First-principles data

CsCl3 (space group R-3m); HSE06 hybrid DFT; bulk modulus K 9 GPa
ordered SrTe0.8Se0.2 (space group C2/m); SevenNet-0 (machine-learned potential); bulk modulus K 31 GPa
HfTi2Ag2NiAl3 (space group Amm2); DFT (PBEsol); bulk modulus K 131 GPa
SrPtZn2Si (space group I4mm); PET-OMAD-S (machine-learned potential); bulk modulus K 83 GPa
Co4FeRu3 (space group Im-3m); HSE06 hybrid DFT (remark: doubtful: the cell is unstable against strain in DFT); bulk modulus K 198 GPa
HfMo2NbN4 (space group Pmm2); DFT (PBEsol); bulk modulus K 337 GPa
IrPtAl2 (space group P4/mmm); optPBE-vdW; bulk modulus K 204 GPa
NiAgGaAl (space group F-43m); DFT (PBEsol); bulk modulus K 135 GPa